Calculated properties

Task: estimate the r²SCAN result for Ag$_2$Pd$_5$Y (I4/mmm).
Answer: elastic constant (C11) 178 GPa, elastic constant (C12) 102 GPa, elastic constant (C13) 125 GPa, elastic constant (C33) 167 GPa, elastic constant (C44) 72.8 GPa and elastic constant (C66) 55.5 GPa

Task: estimate the r²SCAN result for Y$_3$Se$_2$S (Immm).
Answer: elastic constant (C44) 24.6 GPa, elastic constant (C55) 88.5 GPa and elastic constant (C66) 23.7 GPa

Q: What does r²SCAN give for Nd2AuP3 (Pnma)?
A: The elastic constant (C44) is 44.8 GPa, the elastic constant (C55) is 51.7 GPa and the elastic constant (C66) is 40.4 GPa.

Q: What does r2SCAN+rVV10 give for ordered PtTe$_{1.5}$Se$_{0.5}$ (C2/m)?
A: The elastic constant (C46) is 3.7 GPa.

Task: estimate the r2SCAN+rVV10 result for BiBaAs$_2$ (C2/m).
Answer: elastic constant (C11) 62.4 GPa, elastic constant (C12) 21.7 GPa, elastic constant (C13) 25.7 GPa, elastic constant (C22) 70.9 GPa, elastic constant (C23) 12.6 GPa and elastic constant (C33) 74.0 GPa

Q: What does r²SCAN give for V6AlGe (Pm-3)?
A: The elastic constant (C11) is 299 GPa, the elastic constant (C12) is 126 GPa and the elastic constant (C44) is 42.2 GPa.

Task: estimate the r²SCAN result for SnGaAgSc (Pmmm).
Answer: elastic constant (C11) 146 GPa, elastic constant (C12) 59.7 GPa, elastic constant (C13) 55.6 GPa, elastic constant (C22) 127 GPa, elastic constant (C23) 63.3 GPa and elastic constant (C33) 123 GPa

Q: What does r²SCAN give for Zr3NiRh2 (Cmmm)?
A: The elastic constant (C11) is 210 GPa, the elastic constant (C12) is 137 GPa, the elastic constant (C13) is 152 GPa, the elastic constant (C22) is 201 GPa, the elastic constant (C23) is 161 GPa and the elastic constant (C33) is 177 GPa.

Task: estimate the r2SCAN+rVV10 result for C$_{12}$H$_9$CdN$_3$O$_4$ (P$\bar{1}$).
Answer: elastic constant (C44) 6.4 GPa, elastic constant (C55) 7.0 GPa, elastic constant (C66) 2.5 GPa, elastic constant (C14) 0.3 GPa, elastic constant (C15) 1.6 GPa and elastic constant (C16) -2.1 GPa

Q: What does r2SCAN+rVV10 give for C34H42Cl2N2 (P-1)?
A: The elastic constant (C11) is 20.7 GPa, the elastic constant (C12) is 6.5 GPa, the elastic constant (C13) is 5.8 GPa, the elastic constant (C22) is 21.4 GPa, the elastic constant (C23) is 7.8 GPa and the elastic constant (C33) is 23.1 GPa.

Q: What does r²SCAN give for Nb$_6$Ta$_2$Ti (C2/m)?
A: The elastic constant (C44) is 44.9 GPa, the elastic constant (C55) is 49.9 GPa, the elastic constant (C66) is 39.9 GPa, the elastic constant (C15) is -6.6 GPa, the elastic constant (C25) is 12.9 GPa and the elastic constant (C35) is -3.6 GPa.

Q: What does r²SCAN give for Ag2Zn(SCN)4 (C2/c)?
A: The elastic constant (C44) is 4.0 GPa, the elastic constant (C55) is 6.2 GPa, the elastic constant (C66) is 10.5 GPa, the elastic constant (C15) is -1.4 GPa, the elastic constant (C25) is -1.5 GPa and the elastic constant (C35) is -0.4 GPa.

Task: estimate the r²SCAN result for La2MnZn3Ge4 (P-4m2).
Answer: elastic constant (C11) 109 GPa, elastic constant (C12) 50.8 GPa, elastic constant (C13) 63.3 GPa, elastic constant (C33) 128 GPa, elastic constant (C44) 49.5 GPa and elastic constant (C66) 34.4 GPa

Task: estimate the r²SCAN result for Ga$_2$Ge$_2$O$_7$ (C2/m).
Answer: elastic constant (C46) -18.2 GPa

Q: What does r2SCAN+U give for FeNiSi$_2$O$_6$ (C2/c)?
A: The elastic constant (C44) is 84.1 GPa, the elastic constant (C55) is 43.8 GPa, the elastic constant (C66) is 62.1 GPa, the elastic constant (C15) is 45.8 GPa, the elastic constant (C25) is 31.1 GPa and the elastic constant (C35) is 50.6 GPa.

Q: What does r²SCAN give for NbCa$_3$O$_6$ (R$\bar{3}$)?
A: The elastic constant (C15) is 1.4 GPa.

Q: What does r²SCAN give for InAuAs$_2$ (C2/m)?
A: The elastic constant (C11) is 165 GPa, the elastic constant (C12) is 30.4 GPa, the elastic constant (C13) is 34.0 GPa, the elastic constant (C22) is 105 GPa, the elastic constant (C23) is 46.0 GPa and the elastic constant (C33) is 64.7 GPa.

Q: What does r²SCAN give for La8Co2In (C2/m)?
A: The elastic constant (C44) is 19.3 GPa, the elastic constant (C55) is 8.0 GPa, the elastic constant (C66) is 23.4 GPa, the elastic constant (C15) is 4.7 GPa, the elastic constant (C25) is -5.6 GPa and the elastic constant (C35) is -2.9 GPa.

Q: What does r²SCAN give for DyMoO4F (P21/c)?
A: The elastic constant (C11) is 151 GPa, the elastic constant (C12) is 69.1 GPa, the elastic constant (C13) is 64.4 GPa, the elastic constant (C22) is 148 GPa, the elastic constant (C23) is 60.0 GPa and the elastic constant (C33) is 161 GPa.

Task: estimate the r²SCAN result for YSiBO5 (P3121).
Answer: elastic constant (C11) 258 GPa, elastic constant (C12) 143 GPa, elastic constant (C13) 77.1 GPa, elastic constant (C33) 317 GPa, elastic constant (C44) 36.8 GPa and elastic constant (C14) -15.7 GPa

Q: What does r²SCAN give for Ba8PtAu3 (C222)?
A: The elastic constant (C11) is 24.3 GPa, the elastic constant (C12) is 8.4 GPa, the elastic constant (C13) is 11.8 GPa, the elastic constant (C22) is 20.9 GPa, the elastic constant (C23) is 8.7 GPa and the elastic constant (C33) is 31.0 GPa.

Task: estimate the r²SCAN result for BeZn$_2$O$_3$ (Imm2).
Answer: elastic constant (C44) 98.4 GPa, elastic constant (C55) 88.6 GPa and elastic constant (C66) 33.7 GPa

Task: estimate the r²SCAN result for SnGa$_3$Au$_4$La$_2$ (P$\bar{4}$m2).
Answer: elastic constant (C11) 141 GPa, elastic constant (C12) 56.9 GPa, elastic constant (C13) 86.0 GPa, elastic constant (C33) 132 GPa, elastic constant (C44) 38.6 GPa and elastic constant (C66) 28.8 GPa

Task: estimate the r²SCAN result for Fe$_2$GeP (P2$_1$/c).
Answer: elastic constant (C46) 6.3 GPa